Computed values

| formula | space group | system | method | remark | log₁₀ Keq for the pairing reaction X + Y ⇌ XY at 100 °C (dilute limit, concentrations normalized per host atom) | log₁₀ Keq for the pairing reaction X + Y ⇌ XY at 400 °C (dilute limit, concentrations normalized per host atom) |
|---|---|---|---|---|---|---|
| Al | Fm3̄m, no. 225 | substitutional Cu-Cu pair on Al sites, periodic simulation cell of 108 sites | RPBE on rescaled r²SCAN geometries | not checked against measurements; takes r2SCAN's k-mesh correction, which is too large for this functional; may not be converged with the k-mesh; only an order of magnitude, with no vibrational entropy | 1.9 | 1.6 |
| Cu | Fm3̄m, no. 225 | substitutional Mo-P pair (both on Cu sites), periodic simulation cell of 108 sites | PBEsol on rescaled r²SCAN geometries | not checked against measurements; only an order of magnitude, with no vibrational entropy | 6.9 | 4.3 |
| Al₂Cu | I4/mcm, no. 140 | N-O interstitial pair, structure: θ phase, supercell size: 96 sites | PBEsol on rescaled r²SCAN geometries | not checked against measurements; only an order of magnitude, with no vibrational entropy | 3.2 | 2.1 |
| Ir | Fm3̄m, no. 225 | C-O pair, with C interstitial and O substituting off-center for Ir,, periodic simulation cell of 108 sites | RPBE on rescaled r²SCAN geometries | not checked against measurements; may include binding to the vacancy beside O; the interaction reaches far, so further shells and periodic images may matter; only an order of magnitude, with no vibrational entropy | 14.8 | 8.4 |
| Mo | Im3̄m, no. 229 | defect pair of aluminum and off-center fluorine, each replacing one molybdenum atom,, periodic simulation cell of 108 sites | RPBE on rescaled r²SCAN geometries | not checked against measurements; may include binding to the vacancy beside F; may not be converged with the k-mesh; only an order of magnitude, with no vibrational entropy | 4.1 | 2.7 |